- gas-phase dissociation GeMe2(NMe2) → GeMe2 + NMe2: PBE0-D3(BJ)//ωB97X-D3(BJ) (remark: not checked against measurements; a structure keeps a stray imaginary mode) bond dissociation energy at 0 K 2.03 eV
- splitting of a free MnCl(CO) molecule into neutral Mn(CO) and Cl fragments: r2SCAN-D4//ωB97X-D3(BJ) (remark: not checked against measurements; a ligand is only loosely held, with no true bond) bond dissociation energy at 0 K 5.05 eV